Calculations on a single Mn adatom on bare CoSi2(111), ending in a Si-Co-Si trilayer with r2SCAN+rVV10 yield an adatom–Co bond length (shortest) at the lowest-barrier diffusion transition state of 2.31 Å, a hTS of the easiest hop (zero at the clean surface's outermost atom) of 1.55 Å, a Bader charge at the saddle point of the lowest-barrier hop of 0.71 e and an adatom local spin magnetic moment, magnitude, by Hirshfeld analysis at the saddle of the minimum-barrier hop of 4.47 μ_B.